DFT results

Task: estimate the r2SCAN + transition-state theory result for amorphous indium gallium zinc oxide (In:Ga:Zn = 1:1:2 in atomic ratio) with interstitial hydrogen (mean over sites) (remark: a learned potential made the glass; not checked against measurements).
Answer: log10 of the lowest-barrier hop's rate per second (charge +1, the proton moves to another O, at 100 °C) 4.8, log10 of the lowest-barrier hop's rate per second (charge +1, the proton moves to another O, at 250 °C) 7.1 and log10 of the lowest-barrier hop's rate per second (charge +1, the proton moves to another O, at 400 °C) 8.3

Task: estimate the DD-PBE0 + transition-state theory with r2SCAN prefactors result for an interstitial H2 molecule in a-InGaO with In:Ga = 3:1 (mean over sites beside voids) (remark: a learned potential made the glass; not checked against measurements).
Answer: log10 of the lowest-barrier hop's rate per second (charge 0, from H2 to one H on metal and a hydroxyl, at 100 °C) 5.4, log10 of the lowest-barrier hop's rate per second (charge 0, from H2 to one H on metal and a hydroxyl, at 250 °C) 7.4 and log10 of the lowest-barrier hop's rate per second (charge 0, from H2 to one H on metal and a hydroxyl, at 400 °C) 8.5

Q: What does HSE06 (relaxed in HSE06) + transition-state theory with r2SCAN prefactors give for an O vacancy holding two H in amorphous In-Ga-Zn oxide (In:Ga:Zn = 4:1:1) (mean over sites) (remark: a learned potential made the glass; not checked against measurements; in r2SCAN it would probably ionise first at some sites; a larger cell would probably lower r2SCAN's barrier at most sites)?
A: The log10 of the lowest-barrier hop's rate per second (charge 0, from two H on metals to H2, at 100 °C) is -4.0, the log10 of the lowest-barrier hop's rate per second (charge 0, from two H on metals to H2, at 250 °C) is 1.1 and the log10 of the lowest-barrier hop's rate per second (charge 0, from two H on metals to H2, at 400 °C) is 3.9.

Q: What does DD-PBE0 + transition-state theory with r2SCAN prefactors give for an O vacancy holding one H in amorphous In-Ga-Zn oxide (In:Ga:Zn = 1:4:1) (mean over sites) (remark: a learned potential made the glass; not checked against measurements)?
A: The log10 of the lowest-barrier hop's rate per second (charge +1, H moves among the metals, at 100 °C) is -13.9, the log10 of the lowest-barrier hop's rate per second (charge +1, H moves among the metals, at 250 °C) is -6.0 and the log10 of the lowest-barrier hop's rate per second (charge +1, H moves among the metals, at 400 °C) is -1.7.

Task: estimate the DD-PBE0 + transition-state theory with r2SCAN prefactors result for an O vacancy holding two H in amorphous In-Zn oxide (In:Zn = 1:1) (mean over sites) (remark: a learned potential made the glass; not checked against measurements; a larger cell would probably lower r2SCAN's barrier at most sites).
Answer: log10 of the lowest-barrier hop's rate per second (charge 0, from two H on metals to one H on metal and a hydroxyl, at 100 °C) -0.5, log10 of the lowest-barrier hop's rate per second (charge 0, from two H on metals to one H on metal and a hydroxyl, at 250 °C) 3.3 and log10 of the lowest-barrier hop's rate per second (charge 0, from two H on metals to one H on metal and a hydroxyl, at 400 °C) 5.4

Q: What does HISS + transition-state theory with r2SCAN prefactors give for oxygen vacancy in amorphous In–Ga–O (In:Ga = 1:2) (mean over sites) (remark: a learned potential made the glass; not checked against measurements; only 15 of 32 sites gave a value; in r2SCAN it would probably ionise first at most sites; a larger cell would probably lower r2SCAN's barrier at most sites)?
A: The log10 of the lowest-barrier hop's rate per second (charge 0, the vacancy moves, at 100 °C) is -12.3, the log10 of the lowest-barrier hop's rate per second (charge 0, the vacancy moves, at 250 °C) is -4.9 and the log10 of the lowest-barrier hop's rate per second (charge 0, the vacancy moves, at 400 °C) is -0.8.

Task: estimate the HISS + transition-state theory with r2SCAN prefactors result for an interstitial H2 molecule in amorphous In-Ga-Zn oxide (In:Ga:Zn = 2:2:1) (mean over sites beside voids) (remark: a learned potential made the glass; not checked against measurements).
Answer: log10 of the lowest-barrier hop's rate per second (charge 0, H2 moves to another place, at 100 °C) 2.4, log10 of the lowest-barrier hop's rate per second (charge 0, H2 moves to another place, at 250 °C) 5.3 and log10 of the lowest-barrier hop's rate per second (charge 0, H2 moves to another place, at 400 °C) 6.9

Task: estimate the HSE06 (relaxed in HSE06) + transition-state theory with r2SCAN prefactors result for an O vacancy holding one H in amorphous In-Zn oxide (In:Zn = 1:2) (mean over sites) (remark: a learned potential made the glass; not checked against measurements; in r2SCAN it would probably ionise first at some sites).
Answer: log10 of the lowest-barrier hop's rate per second (charge +1, from H on metal to a hydroxyl, at 100 °C) -3.1, log10 of the lowest-barrier hop's rate per second (charge +1, from H on metal to a hydroxyl, at 250 °C) 1.5 and log10 of the lowest-barrier hop's rate per second (charge +1, from H on metal to a hydroxyl, at 400 °C) 4.1

Q: What does r2SCAN + transition-state theory give for an O vacancy in amorphous InGaZnO4 of low density (5.24 g/cm³) (mean over sites) (remark: a learned potential made the glass; not checked against measurements)?
A: The log10 of the lowest-barrier hop's rate per second (charge +2, the vacancy moves, at 100 °C) is 3.8, the log10 of the lowest-barrier hop's rate per second (charge +2, the vacancy moves, at 250 °C) is 6.5 and the log10 of the lowest-barrier hop's rate per second (charge +2, the vacancy moves, at 400 °C) is 7.9.

Task: estimate the DD-PBE0 + transition-state theory with r2SCAN prefactors result for interstitial H in amorphous Ga2O3 (mean over sites) (remark: a learned potential made the glass; not checked against measurements; in r2SCAN it would probably ionise first at some sites).
Answer: log10 of the lowest-barrier hop's rate per second (charge -1, H moves among the metals, at 100 °C) 1.0, log10 of the lowest-barrier hop's rate per second (charge -1, H moves among the metals, at 250 °C) 4.5 and log10 of the lowest-barrier hop's rate per second (charge -1, H moves among the metals, at 400 °C) 6.4

Q: What does HISS + transition-state theory with r2SCAN prefactors give for amorphous indium gallium zinc oxide (In:Ga:Zn = 2:1:1 in atomic ratio) with interstitial hydrogen (mean over sites) (remark: a learned potential made the glass; not checked against measurements)?
A: The log10 of the lowest-barrier hop's rate per second (charge +1, the proton moves to another O, at 100 °C) is 3.7, the log10 of the lowest-barrier hop's rate per second (charge +1, the proton moves to another O, at 250 °C) is 6.3 and the log10 of the lowest-barrier hop's rate per second (charge +1, the proton moves to another O, at 400 °C) is 7.8.

Q: What does HISS + transition-state theory with r2SCAN prefactors give for an O vacancy occupied by two H in amorphous In-Ga-Zn oxide with In:Ga:Zn = 5:1:6 (mean over sites) (remark: a learned potential made the glass; not checked against measurements)?
A: The log10 of the lowest-barrier hop's rate per second (charge 0, H moves among the metals, at 100 °C) is 3.5, the log10 of the lowest-barrier hop's rate per second (charge 0, H moves among the metals, at 250 °C) is 6.2 and the log10 of the lowest-barrier hop's rate per second (charge 0, H moves among the metals, at 400 °C) is 7.7.

Q: What does HSE06 (relaxed in HSE06) + transition-state theory with r2SCAN prefactors give for an O vacancy in amorphous In-Ga oxide (In:Ga = 1:5) (mean over sites) (remark: a learned potential made the glass; not checked against measurements)?
A: The log10 of the lowest-barrier hop's rate per second (charge +2, the vacancy moves, at 100 °C) is 3.2, the log10 of the lowest-barrier hop's rate per second (charge +2, the vacancy moves, at 250 °C) is 6.0 and the log10 of the lowest-barrier hop's rate per second (charge +2, the vacancy moves, at 400 °C) is 7.6.

Task: estimate the DD-PBE0 + transition-state theory with r2SCAN prefactors result for oxygen vacancy in amorphous Ga–Zn–O (Ga:Zn = 2:1) (mean over sites) (remark: a learned potential made the glass; not checked against measurements).
Answer: log10 of the lowest-barrier hop's rate per second (charge +2, the vacancy moves, at 100 °C) 1.9, log10 of the lowest-barrier hop's rate per second (charge +2, the vacancy moves, at 250 °C) 5.1 and log10 of the lowest-barrier hop's rate per second (charge +2, the vacancy moves, at 400 °C) 6.9

Task: estimate the HSE06 + transition-state theory with r2SCAN prefactors result for interstitial H in non-crystalline In-Ga oxide of metal ratio In:Ga = 2:1 (mean over sites) (remark: a learned potential made the glass; not checked against measurements; in r2SCAN it would probably ionise first at some sites).
Answer: log10 of the lowest-barrier hop's rate per second (charge -1, H moves among the metals, at 100 °C) 2.6, log10 of the lowest-barrier hop's rate per second (charge -1, H moves among the metals, at 250 °C) 5.7 and log10 of the lowest-barrier hop's rate per second (charge -1, H moves among the metals, at 400 °C) 7.3

Q: What does HISS + transition-state theory with r2SCAN prefactors give for amorphous indium gallium zinc oxide (In:Ga:Zn = 3:1:1 in atomic ratio) with interstitial hydrogen (mean over sites) (remark: a learned potential made the glass; not checked against measurements)?
A: The log10 of the lowest-barrier hop's rate per second (charge +1, the proton moves to another O, at 100 °C) is 4.9, the log10 of the lowest-barrier hop's rate per second (charge +1, the proton moves to another O, at 250 °C) is 7.2 and the log10 of the lowest-barrier hop's rate per second (charge +1, the proton moves to another O, at 400 °C) is 8.5.

Task: estimate the HISS + transition-state theory with r2SCAN prefactors result for (H2)_i in amorphous In–Ga–Zn–O (In:Ga:Zn = 10:1:1) (mean over sites beside voids) (remark: a learned potential made the glass; not checked against measurements).
Answer: log10 of the lowest-barrier hop's rate per second (charge 0, from H2 to one H on metal and a hydroxyl, at 100 °C) 5.6, log10 of the lowest-barrier hop's rate per second (charge 0, from H2 to one H on metal and a hydroxyl, at 250 °C) 7.4 and log10 of the lowest-barrier hop's rate per second (charge 0, from H2 to one H on metal and a hydroxyl, at 400 °C) 8.4

Q: What does HSE06 (relaxed in HSE06) + transition-state theory with r2SCAN prefactors give for an O vacancy occupied by two H in amorphous In-Ga-Zn oxide with In:Ga:Zn = 3:2:1 (mean over sites) (remark: a learned potential made the glass; not checked against measurements; in r2SCAN it would probably ionise first at some sites; a larger cell would probably lower r2SCAN's barrier at some sites)?
A: The log10 of the lowest-barrier hop's rate per second (charge 0, from two H on metals to H2, at 100 °C) is -4.7, the log10 of the lowest-barrier hop's rate per second (charge 0, from two H on metals to H2, at 250 °C) is 0.3 and the log10 of the lowest-barrier hop's rate per second (charge 0, from two H on metals to H2, at 400 °C) is 3.1.

Task: estimate the HISS + transition-state theory with r2SCAN prefactors result for oxygen vacancy in amorphous Ga–Zn–O (Ga:Zn = 1:1) (mean over sites) (remark: a learned potential made the glass; not checked against measurements; in r2SCAN it would probably ionise first at most sites; a larger cell would probably lower r2SCAN's barrier at some sites).
Answer: log10 of the lowest-barrier hop's rate per second (charge 0, the vacancy moves, at 100 °C) -13.9, log10 of the lowest-barrier hop's rate per second (charge 0, the vacancy moves, at 250 °C) -6.0 and log10 of the lowest-barrier hop's rate per second (charge 0, the vacancy moves, at 400 °C) -1.7

Q: What does HSE06 (relaxed in HSE06) + transition-state theory with r2SCAN prefactors give for an O vacancy occupied by two H in amorphous In-Ga-Zn oxide with In:Ga:Zn = 2:1:2 (mean over sites) (remark: a learned potential made the glass; not checked against measurements; a larger cell would probably lower r2SCAN's barrier at some sites)?
A: The log10 of the lowest-barrier hop's rate per second (charge 0, from two H on metals to one H on metal and a hydroxyl, at 100 °C) is -2.5, the log10 of the lowest-barrier hop's rate per second (charge 0, from two H on metals to one H on metal and a hydroxyl, at 250 °C) is 2.0 and the log10 of the lowest-barrier hop's rate per second (charge 0, from two H on metals to one H on metal and a hydroxyl, at 400 °C) is 4.5.

Task: estimate the DD-PBE0 + transition-state theory with r2SCAN prefactors result for amorphous indium gallium zinc oxide (In:Ga:Zn = 1:2:1 in atomic ratio) with interstitial hydrogen (mean over sites) (remark: a learned potential made the glass; not checked against measurements; in r2SCAN it would probably ionise first at some sites).
Answer: log10 of the lowest-barrier hop's rate per second (charge -1, H moves among the metals, at 100 °C) 1.3, log10 of the lowest-barrier hop's rate per second (charge -1, H moves among the metals, at 250 °C) 4.7 and log10 of the lowest-barrier hop's rate per second (charge -1, H moves among the metals, at 400 °C) 6.6

Q: What does DD-PBE0 + transition-state theory with r2SCAN prefactors give for an O vacancy binding two H atoms in a-In2O3 (mean over sites) (remark: a learned potential made the glass; not checked against measurements; in r2SCAN it would probably ionise first at some sites)?
A: The log10 of the lowest-barrier hop's rate per second (charge 0, from two H on metals to one H on metal and a hydroxyl, at 100 °C) is -2.0, the log10 of the lowest-barrier hop's rate per second (charge 0, from two H on metals to one H on metal and a hydroxyl, at 250 °C) is 2.3 and the log10 of the lowest-barrier hop's rate per second (charge 0, from two H on metals to one H on metal and a hydroxyl, at 400 °C) is 4.8.

Task: estimate the HSE06 (relaxed in HSE06) + transition-state theory with r2SCAN prefactors result for an O vacancy holding two H in amorphous Ga-Zn oxide (Ga:Zn = 1:5) (mean over sites) (remark: a learned potential made the glass; not checked against measurements).
Answer: log10 of the lowest-barrier hop's rate per second (charge 0, from two H on metals to H2, at 100 °C) -10.7, log10 of the lowest-barrier hop's rate per second (charge 0, from two H on metals to H2, at 250 °C) -3.7 and log10 of the lowest-barrier hop's rate per second (charge 0, from two H on metals to H2, at 400 °C) 0.2

Task: estimate the HISS + transition-state theory with r2SCAN prefactors result for interstitial H in non-crystalline In-Zn oxide of metal ratio In:Zn = 5:1 (mean over sites) (remark: a learned potential made the glass; not checked against measurements; in r2SCAN it would probably ionise first at most sites; a larger cell would probably lower r2SCAN's barrier at some sites).
Answer: log10 of the lowest-barrier hop's rate per second (charge -1, H moves among the metals, at 100 °C) 1.0, log10 of the lowest-barrier hop's rate per second (charge -1, H moves among the metals, at 250 °C) 4.5 and log10 of the lowest-barrier hop's rate per second (charge -1, H moves among the metals, at 400 °C) 6.4